Simulation summary

| Compound | Symmetry | Case | Functional | Remark | Result |
|---|---|---|---|---|---|
| Y-Ta co-doped m-ZrO2 (P21/c), 12.5 cat% Y and 12.5 cat% Ta | - | cell and ions relaxed to zero stress, single Zr24Y4Ta4O64 SQS cell | DFT-r2SCAN | - | average low-frequency dielectric constant at constant strain 20.7; lowest principal low-frequency permittivity at constant strain, electronic plus ionic 16.8; intermediate principal low-frequency dielectric constant at constant strain, ionic plus electronic 21.7; greatest principal value of the static relative permittivity tensor at zero strain change 23.7 |
| Dy-substituted wurtzite GaN (33.3% cation-site substitution) | - | σ = 0, Ga32Dy16N48 SQS (one configuration), homogeneous P reversal, wurtzite → h-BN-like → inverted wurtzite | DFT (LDA) | the same calculation in r2SCAN+rVV10 missed its lab check; real films switch at far lower fields | Ec,int from the path's maximum slope, forward direction 22.4 MV/cm; Ec,int from the path's maximum slope, backward direction 22.8 MV/cm |
| isolated neutral Mg–Mn diatomic system | - | different orbitals for different spins, lowest state found | scalar-relativistic MP2 | less sure, as one determinant describes the pair poorly; unlike r2SCAN's | number of unpaired electrons (nα − nβ) at r = 1.2 Å 1; number of unpaired electrons (nα − nβ) at r = 1.3 Å 1; number of unpaired electrons (nα − nβ) at r = 1.4 Å 5; number of unpaired electrons (nα − nβ) at r = 1.6 Å 5; number of unpaired electrons (nα − nβ) at r = 2.2 Å 7 |
| first intermediate in the aqueous cleavage of the Sn-O bond of Sn(OH)3-OIn(OH)2(H2O) (a cluster model of an oxide of In, Ga, Zn or Sn, such as IGZO or ITO) by H2O2 (keeping its O-O bond) | - | 3 further explicit waters, etchant at 1 mol/L, a path on which the metal first binds the new group; at this point: with the bond whole and a new group other than water on the metal | B3LYP-D4/C-PCM | - | interatomic distance r(Sn-O) for the bond to the departing group 2.135 Å |
| gas-phase reaction Bi(vinyl)3 → BiH(vinyl)2 + C2H2 | - | - | ωB97M-V//PBE0-D3(BJ) | not checked against measurements; spin-contaminated; a lower saddle may have been missed | ΔH‡ (298 K), one step 286.3 kJ mol⁻¹; Gibbs free energy of activation at 298 K and 1 bar (one step) 280 kJ mol⁻¹; Gibbs free energy of activation at 500 K and 1 bar (one step) 275 kJ mol⁻¹; Gibbs free energy of activation at 700 K and 1 bar (one step) 270 kJ mol⁻¹ |
| amorphous ZrO2 | - | reaction Zr-O + H2O → Zr-OH + H-O of one molecule with one Zr-O bond, at one 1.96 Å bond picked for a low product, with the attacked Zr bonded to 6 O, and the leaving O to 2 Zr at an angle of 146° to the bond | r2SCAN+rVV10 | a learned potential made the glass | calculated HOMO–LUMO gap at Γ of the initial molecule-free cell 4.16 eV; calculated Γ-point band gap of the supercell in the pre-reaction complex 4.09 eV |
| Cu2O(100) with a bridging OH density of 5.6 nm⁻², as a model of the native oxide on Cu | - | reaction [C6H6N]* + MoCl5 → Cl* + [C6H6N]MoCl4 at a full inhibitor layer of aniline (bound by aniline + OH* → C6H6N* + H2O; 4.2 per nm²), less one molecule per cell,, 1.43 nm² slab cell, gas phase at 10 Pa | transition-state theory on HSE06-D3(BJ)//r2SCAN+rVV10 | not checked against measurements; a structure isn't fully relaxed; from a constrained structure, not a true saddle; its electronic state is in doubt; the adsorbed precursor is ionized, so this holds only at about one per cell; with estimated vibrations | log10(net TOF / s⁻¹) at 250 °C, without competing reactions -5.9; log10(net TOF / s⁻¹) at 400 °C, without competing reactions -1.9; log10(net TOF / s⁻¹) at 550 °C, without competing reactions -0.5 |
| Cl on the Ni site at the Σ11 (113)[1-10] symmetric tilt grain boundary in fluorite NiSi2 | - | Γ = 1/0.72 atoms/nm² | DFT-PBEsol | not checked against measurements | solute-induced change in the work of separation per solute atom in the Rice-Wang model, solute staying where cleavage leaves it (negative = embrittling) -2.85 eV |
| OH-terminated amorphous SiO2 (4.1 OH nm⁻²) | - | reaction MoF6 → MoF5* + F* at a full inhibitor layer of ethanol (bound by EtOH + OH* → C2H5O* + H2O; 3.4 per nm²), less one molecule per cell,, 1.45 nm² slab cell, gas phase at 10 Pa | transition-state theory on rev-vdW-DF2//r2SCAN+rVV10 | not checked against measurements; one patch of a glass that a learned potential made; the slab has a lower form; with estimated vibrations | log k (base 10, k in s⁻¹) for the surface reaction from the adsorbed state at 400 °C 3.7 |
| α-Ga2O3 | R-3c, #167 | As_Ga defect, +2 charge state, excluding phonon scattering by free carriers, isotropic average | HSE06 (partly with r2SCAN force constants) + T-matrix and Boltzmann transport | the same calculation in r2SCAN missed its lab check on dopants that give free carriers; the defect's scattering is probably a little low | κL at 300 K with 1 × 10¹⁷ defects/cm³ 14.7 W/mK; κph (T = 300 K, n_def = 1 × 10¹⁸ cm⁻³) 14.7 W/mK; lattice thermal conductivity at 300 K for a defect concentration of 1 × 10¹⁹ cm⁻³ 14.6 W/mK; kph (300 K, defect conc. 1e20 cm⁻³) 13.8 W/mK; κ_lat(300 K) at a defect concentration of 1×10²¹ cm⁻³ 10.2 W/mK |
| hexagonal BN | - | B_N defect, at the measured lattice, charge 0, atom: B with 3 B at 1.60 Å, part of the defect | r2SCAN ΔSCF | such values missed their lab check, which had only other elements | B 1s initial-state CLS vs. defect-free bulk -3.38 eV |
| wurtzite AlN | - | Pb_Al defect, in the q = -1 charge state | DFT-PBEsol | - | Pb-N bond length (3 nearest N atoms) 2.25 Å; stretching force constant between lead and each of its 3 nearest nitrogen atoms 8.4 eV/Å²; interatomic distance r(Pb–N) to the 4th closest N atom 2.57 Å; spring constant along the line from lead to the 4th closest nitrogen atom 2.6 eV/Å² |
| adsorbate-free Rh(111) | - | O atom (in CO; bonded to C) of the adsorbed product of the step W(CO)5* → W(CO)4* + CO* (earlier: W(CO)6 dissociates at its bond to CO), areal coverage of 1.01 per square nanometer | PBEsol ΔSCF on r2SCAN+rVV10 geometries | its lab check passed, but had no case like this; the product may have lower forms | oxygen 1s electron binding energy below the Fermi level after calibration against a single experimental peak 530.45 eV |
| amorphous In-Ga-Zn oxide (In:Ga:Zn = 10:1:1) | - | O atom (neighbours In at 2.11 Å (which has 5 O), In at 2.15 Å (5 O), In at 2.18 Å (6 O), In at 2.35 Å (6 O)), defect-free, quenched sample 4, 1 eV broadening, energy scale calibrated to ZnO's measured peak | r2SCAN with half a core hole | not checked against measurements; a learned potential made the glass | oxygen K-edge photoabsorption cross section at peak 1 of 2 0.94 Mb; O K-edge XAS peak cross-section (peak 2 of 2) 1.01 Mb |
| stepped Si(001)-(2×1) with rebonded SB steps, H-terminated except at the reaction site | - | reaction AsH2C(CH3)3(g) → AsHC(CH3)3* + H* (dissociative adsorption) at two neighbouring rebonded atoms at a step's foot (bare Si and bare Si), lateral cell area of 4.73 nm² | r2SCAN+rVV10 | this method missed its lab check on barriers; a lower path may exist | activation energy from the adsorbed state 0.07 eV; transition-state energy relative to the separated reactants -1.20 eV; activation energy of the reverse reaction 1.73 eV |
| bare Ru(0001) as against amorphous SiO2 with 4.1 × 10¹⁴ OH/cm² | - | initial uptake of tetrakis(dimethylamido)titanium after the inhibitor acetylacetone (enol) (100 Pa; a full layer wherever it stays), under 10 Pa of precursor | transition-state theory on r2SCAN+rVV10 (no better than guessing on published processes) | this method missed its lab check on sticking probabilities; first steps on ideal surfaces, not a film's selectivity; one patch of a glass that a learned potential made; the slab has a lower form; this approach missed its lab check on selectivity; uptake on SiO2 may be too high | log10 of the uptake rate ratio of Ru(0001) to SiO2 at 150 °C -5.6; log10 of the uptake rate ratio of Ru(0001) to SiO2 at 250 °C -6.6; log10 of the uptake rate ratio of Ru(0001) to SiO2 at 350 °C -6.6 |